DFT results

When a C atom occupying an Al lattice site paired with a Ca atom occupying an Al lattice site in alpha-alumina (space group No. 167) (charge -1, spin 1/2, about C1 symmetry, nucleus: Ca with 6 O at 2.06 to 2.37 Å, part of the defect, 3.18 Å from the atom with the most spin) is calculated with HSE (remark: the isotropic part lacks core polarization), the A_iso(⁴³Ca) is -1.70 MHz and the anisotropic ⁴³Ca hyperfine constant b (A∥ = a + 2b) is -0.37 MHz.
We ran DD-PBE0 on HSE06 geometries on a C atom occupying an O lattice site paired with a Ca atom occupying a Hf lattice site in monoclinic hafnium oxide (space group No. 14) (charge -1, spin 1/2, on the O site with 3 Hf at a mean 2.08 Å, about C1 symmetry, nucleus: Ca with 6 O at 2.20 to 2.41 Å, part of the defect, 2.93 Å from the atom with the most spin) (remark: the isotropic part lacks core polarization) and found that its A_iso(⁴³Ca) is 0.73 MHz and its anisotropic ⁴³Ca hyperfine constant b (A∥ = a + 2b) is -0.07 MHz.
We ran PBEsol on HSE06 geometries on a Ca atom occupying a Zr lattice site paired with a N atom occupying an O lattice site in monoclinic zirconia (charge +2, spin 1/2, on the O site with 3 Zr at a mean 2.09 Å, about C1 symmetry, nucleus: Ca with 6 O at 2.17 to 2.37 Å and 1 N at 2.94 Å, part of the defect, 2.94 Å from the atom with the most spin) (remark: the isotropic part lacks core polarization) and found that its A_iso(⁴³Ca) is 0.51 MHz and its anisotropic ⁴³Ca hyperfine constant b (A∥ = a + 2b) is -0.16 MHz.
We ran r2SCAN on HSE06 geometries on an As atom occupying a N lattice site paired with a Ca atom occupying a Ga lattice site in gallium nitride (charge +2, spin 1/2, about C1 symmetry, nucleus: Ca with 6 N at 2.17 to 2.65 Å and 2 Ga at 2.55 to 2.66 Å, part of the defect, 2.76 Å from the atom with the most spin) (remark: the isotropic part lacks core polarization) and found that its A_iso(⁴³Ca) is -8.09 MHz and its anisotropic ⁴³Ca hyperfine constant b (A∥ = a + 2b) is 0.31 MHz.
We ran HSE on a Ca atom occupying a Ga lattice site paired with H in an interstitial position in monoclinic gallium oxide (charge +1, spin 1/2, on the Ga site with 6 O at a mean 2.00 Å, about C1 symmetry, nucleus: Ca with 6 O at 2.14 to 2.31 Å, part of the defect, 2.31 Å from the atom with the most spin) (remark: the isotropic part lacks core polarization) and found that its A_iso(⁴³Ca) is 2.20 MHz and its anisotropic ⁴³Ca hyperfine constant b (A∥ = a + 2b) is -0.50 MHz.